Simulation summary

Within r²SCAN+rVV10 shifted to the HSE06 gap, C₁₃H₉AuCl₃N (P1̄) is found to have a static refractive index n(0) of 2.05, an electronic part of the relative permittivity (εel) of 4.18, a n(589 nm) of 2.21, an optical anisotropy Δn in the long-wavelength limit of 0.410, an optical anisotropy Δn (589 nm) of 0.487 and a direct optical absorption onset E_onset at 1 μm⁻¹ of 2.87 eV.
Within r²SCAN+rVV10 shifted to the HSE06 gap, RbLiNpBr6 (P-31c) is found to have a static refractive index n(0) of 1.76, an electronic part of the relative permittivity (εel) of 3.09, a n(589 nm) of 1.80, an optical anisotropy Δn in the long-wavelength limit of 0.018, an optical anisotropy Δn (589 nm) of 0.023 and an Abbe value of 23.
Within r²SCAN shifted to the HSE06 gap, GeS₅Sn₄ (I4) is found to have a static refractive index n(0) of 4.69, an electronic part of the relative permittivity (εel) of 22.0, a n(589 nm) of 4.81, an optical anisotropy Δn in the long-wavelength limit of 0.505, an optical anisotropy Δn (589 nm) of 0.469 and a direct optical absorption onset E_onset at 1 μm⁻¹ of 0.73 eV.
Within r²SCAN+U shifted to the HSE06 gap, BCeCrO₅ (C2/c) is found to have a static refractive index n(0) of 2.31, an electronic part of the relative permittivity (εel) of 5.32, a n(589 nm) of 2.57, an optical anisotropy Δn in the long-wavelength limit of 0.367, an optical anisotropy Δn (589 nm) of 0.611 and a direct optical absorption onset E_onset at 1 μm⁻¹ of 1.99 eV.
langasite-type Ge₂La₃O₁₄SbZn₃ was studied in r²SCAN shifted to the HSE06 gap, where its static refractive index n(0) equals 1.87, its electronic part of the relative permittivity (εel) equals 3.51, its n(589 nm) equals 1.90, its optical anisotropy Δn in the long-wavelength limit equals 0.014, its optical anisotropy Δn (589 nm) equals 0.014 and its Abbe value equals 44.
C₅H₈N₄O₂ (Pca2₁) was studied in r²SCAN+rVV10 shifted to the HSE06 gap, where its static refractive index n(0) equals 1.63, its electronic part of the relative permittivity (εel) equals 2.64, its n(589 nm) equals 1.64, its optical anisotropy Δn in the long-wavelength limit equals 0.180, its optical anisotropy Δn (589 nm) equals 0.189 and its Abbe value equals 53.
Li₂N₄WZr (Pmn2₁) was studied in r²SCAN shifted to the HSE06 gap, where its static refractive index n(0) equals 2.54, its electronic part of the relative permittivity (εel) equals 6.44, its n(589 nm) equals 2.68, its optical anisotropy Δn in the long-wavelength limit equals 0.266, its optical anisotropy Δn (589 nm) equals 0.330 and its Abbe value equals 14.
Within r²SCAN shifted to the HSE06 gap, Sc2TiSe4 (C2/m) is found to have a static refractive index n(0) of 3.19, an electronic part of the relative permittivity (εel) of 10.2, a n(589 nm) of 2.65, an optical anisotropy Δn in the long-wavelength limit of 0.551, an optical anisotropy Δn (589 nm) of 0.344 and a direct optical absorption onset E_onset at 1 μm⁻¹ of 1.46 eV.
Within r²SCAN+rVV10 shifted to the HSE06 gap, Sr2PbS3 (Immm) is found to have a static refractive index n(0) of 2.49, an electronic part of the relative permittivity (εel) of 6.21, a n(589 nm) of 2.72, an optical anisotropy Δn in the long-wavelength limit of 0.209, an optical anisotropy Δn (589 nm) of 0.420 and an Abbe value of 6.9.
Within r²SCAN+rVV10 shifted to the HSE06 gap, CuK₃Te₂ (R3̄c) is found to have a static refractive index n(0) of 1.97, an electronic part of the relative permittivity (εel) of 3.90, a n(589 nm) of 2.09, an optical anisotropy Δn in the long-wavelength limit of 0.251, an optical anisotropy Δn (589 nm) of 0.316 and an Abbe value of 11.
C₁₂H₂₄Ca₂CoN₆O₂₄ (P1̄) was studied in r²SCAN+U+rVV10 shifted to the HSE06 gap, where its static refractive index n(0) equals 1.66, its electronic part of the relative permittivity (εel) equals 2.75, its n(589 nm) equals 1.69, its optical anisotropy Δn in the long-wavelength limit equals 0.242, its optical anisotropy Δn (589 nm) equals 0.266 and its Abbe value equals 29.
AgAlTe2 (Pmn21) was studied in r²SCAN+rVV10 shifted to the HSE06 gap, where its static refractive index n(0) equals 2.93, its electronic part of the relative permittivity (εel) equals 8.57, its n(589 nm) equals 3.36, its optical anisotropy Δn in the long-wavelength limit equals 0.054, its optical anisotropy Δn (589 nm) equals 0.429 and its direct optical absorption onset E_onset at 1 μm⁻¹ equals 0.93 eV.